Calculated properties

Al3Pd2 in P-3m1, no. 164, freestanding 1.2-nm-diameter nanowire oriented along the [2-1-10] direction, 30 atoms/cell, cell formula Al18Pd12; PBEsol on rescaled r2SCAN geometries (remark: not checked against measurements); formation energy per atom relative to the parent bulk crystal at 0 K: 0.629 eV per atom; excess energy per unit nominal surface area at 0 K: 1.91 J m⁻²
Mo3Si (trimolybdenum silicide) in Pm-3n, no. 223, freestanding (100) thin film (t = 1.41 nm), 11 atomic layers thick, with two Mo/Si-terminated surfaces; r2SCAN (remark: not checked against measurements); formation energy per atom relative to the bulk compound at 0 K (chemical potential of excess atoms taken from silicon in the diamond structure): 0.311 eV per atom; excess energy per unit nominal surface area at 0 K with diamond-structure silicon as the reference for surplus atoms: 2.40 J m⁻²
Al3Ti (titanium trialuminide) in I4/mmm, no. 139, freestanding 1.02-nm-diameter nanowire oriented along the [100] direction, D0₂₂ phase, 20 atoms per 1D unit cell, Al15Ti5; RPBE on rescaled r2SCAN geometries (remark: not checked against measurements); formation energy per atom relative to the parent bulk crystal at 0 K: 0.669 eV per atom; excess energy per unit nominal surface area at 0 K: 1.70 J m⁻²
TaSi2 (tantalum disilicide) in P6222, no. 180, freestanding (10-10) thin film (t = 1.2 nm), 17-layer slab, Si-terminated on both sides, outermost Si–Si interlayer spacing 0.66 Å before relaxation; PBEsol on rescaled r2SCAN geometries (remark: not checked against measurements); formation energy per atom relative to the bulk compound at 0 K (chemical potential of excess atoms taken from silicon in the diamond structure): 0.318 eV per atom; excess energy per unit nominal surface area at 0 K with diamond-structure silicon as the reference for surplus atoms: 2.13 J m⁻²
Ta (tantalum) in Im-3m, no. 229, freestanding 1.97-nm-diameter nanowire oriented along the [111] direction, 48 atoms/cell; RPBE on rescaled r2SCAN geometries (remark: not checked against measurements); formation energy per atom relative to the parent bulk crystal at 0 K: 0.546 eV per atom; excess energy per unit nominal surface area at 0 K: 2.33 J m⁻²
HfSi2 (hafnium disilicide) in Cmcm, no. 63, freestanding 0.58-nm-diameter nanowire oriented along the [001] direction, 6 atoms/cell, cell formula Hf2Si4; RPBE on rescaled r2SCAN geometries (remark: not checked against measurements); formation energy per atom relative to the parent bulk crystal at 0 K: 1.029 eV per atom; excess energy per unit nominal surface area at 0 K: 1.46 J m⁻²
Mo2N (dimolybdenum nitride) in I41/amd, no. 141, freestanding (100) thin film (t = 0.21 nm), 1 monolayer; PBEsol on rescaled r2SCAN geometries (remark: not checked against measurements); formation energy per atom relative to the parent bulk crystal at 0 K: 1.879 eV per atom; excess energy per unit nominal surface area at 0 K: 2.71 J m⁻²
Al3Ru2 in I4/mmm, no. 139, freestanding (110) thin film (t = 1.31 nm), 6-layer slab; RPBE on rescaled r2SCAN geometries (remark: not checked against measurements); formation energy per atom relative to the parent bulk crystal at 0 K: 0.248 eV per atom; excess energy per unit nominal surface area at 0 K: 1.87 J m⁻²
PdSi (palladium monosilicide) in Pnma, no. 62, freestanding 1.36-nm-diameter nanowire oriented along the [010] direction, 34 atoms/cell, cell formula Pd17Si17; RPBE on rescaled r2SCAN geometries (remark: not checked against measurements); formation energy per atom relative to the parent bulk crystal at 0 K: 0.362 eV per atom; excess energy per unit nominal surface area at 0 K: 1.30 J m⁻²
HfN (hafnium nitride) in Fm-3m, no. 225, freestanding (100) thin film (t = 0.9 nm), 4-layer slab; PBEsol on rescaled r2SCAN geometries (remark: not checked against measurements); formation energy per atom relative to the parent bulk crystal at 0 K: 0.283 eV per atom; excess energy per unit nominal surface area at 0 K: 1.80 J m⁻²
TiN (titanium nitride) in Fm-3m, no. 225, freestanding 1.58-nm-diameter nanowire oriented along the [110] direction, 62 atoms/cell, cell formula Ti31N31; r2SCAN (remark: not checked against measurements; magnetic here, unlike the bulk, perhaps spuriously); formation energy per atom relative to the parent bulk crystal at 0 K: 0.408 eV per atom; excess energy per unit nominal surface area at 0 K: 2.72 J m⁻²
AlSc in Pm-3m, no. 221, freestanding 1.32-nm-diameter nanowire oriented along the [100] direction, 24 atoms/cell, cell formula Al12Sc12; RPBE on rescaled r2SCAN geometries (remark: not checked against measurements); formation energy per atom relative to the parent bulk crystal at 0 K: 0.486 eV per atom; excess energy per unit nominal surface area at 0 K: 1.31 J m⁻²
TiAl in P4/mmm, free-standing 3.01 nm thick (111) film, indices of the four-atom cell, 13 atomic layers; r2SCAN (remark: not checked against measurements; magnetic here, unlike the bulk, perhaps spuriously); formation energy per atom relative to the parent bulk crystal at 0 K: 0.113 eV per atom; excess energy per unit nominal surface area at 0 K: 1.69 J m⁻²
VSi2 in P6222, free-standing 2.32 nm thick (0001) film, 11 atomic layers; PBEsol on rescaled r2SCAN geometries (remark: not checked against measurements); formation energy per atom relative to the parent bulk crystal at 0 K: 0.160 eV per atom; excess energy per unit nominal surface area at 0 K: 2.39 J m⁻²
Re in P63/mmc, free-standing 3.11 nm thick (10-10) film, 26 atomic layers, both faces Re-terminated and cut 0.80 Å above the next layer; r2SCAN (remark: not checked against measurements); formation energy per atom relative to the parent bulk crystal at 0 K: 0.182 eV per atom; excess energy per unit nominal surface area at 0 K: 3.09 J m⁻²
ZrSi2 (zirconium disilicide) in Cmcm, no. 63, freestanding (010) thin film (t = 3.22 nm), atomic layers: 21, termination: Si on Zr (both surfaces), as-cut outer layer spacing: 2.14 Å; RPBE on rescaled r2SCAN geometries (remark: not checked against measurements); formation energy per atom relative to the bulk compound at 0 K (chemical potential of excess atoms taken from silicon in the diamond structure): 0.115 eV per atom; excess energy per unit nominal surface area at 0 K with diamond-structure silicon as the reference for surplus atoms: 1.74 J m⁻²
TaC (tantalum carbide) in Fm-3m, no. 225, freestanding (100) thin film (t = 0.22 nm), 1 monolayer; RPBE on rescaled r2SCAN geometries (remark: not checked against measurements); formation energy per atom relative to the parent bulk crystal at 0 K: 1.385 eV per atom; excess energy per unit nominal surface area at 0 K: 2.19 J m⁻²
Ti in P63/mmc, free-standing 0.47 nm diameter [2-1-10] nanowire, 3 atoms per repeat; RPBE on rescaled r2SCAN geometries (remark: not checked against measurements); formation energy per atom relative to the parent bulk crystal at 0 K: 1.806 eV per atom; excess energy per unit nominal surface area at 0 K: 1.94 J m⁻²
Al3Sc (scandium trialuminide) in Pm-3m, no. 221, freestanding 2.15-nm-diameter nanowire oriented along the [111] direction, 151 atoms/cell, cell formula Al113Sc38; PBEsol on rescaled r2SCAN geometries (remark: not checked against measurements); per-atom excess energy E_exc vs. bulk (0 K, extra atoms vs. Sc metal): 0.332 eV per atom; 0 K surface excess energy per nominal area with a metallic Sc reservoir for off-stoichiometric atoms: 1.69 J m⁻²
AuAl2 (purple plague) in Fm-3m, no. 225, freestanding 0.77-nm-diameter nanowire oriented along the [110] direction, 11 atoms/cell, cell formula Al7Au4; r2SCAN (remark: not checked against measurements); per-atom excess energy E_exc vs. bulk (0 K, extra atoms vs. Au metal): 0.745 eV per atom; 0 K surface excess energy per nominal area with a metallic Au reservoir for off-stoichiometric atoms: 1.28 J m⁻²
RuSi (ruthenium monosilicide) in Pm-3m, no. 221, freestanding (110) thin film (t = 1.86 nm), 9-layer slab; PBEsol on rescaled r2SCAN geometries (remark: not checked against measurements); formation energy per atom relative to the parent bulk crystal at 0 K: 0.158 eV per atom; excess energy per unit nominal surface area at 0 K: 1.90 J m⁻²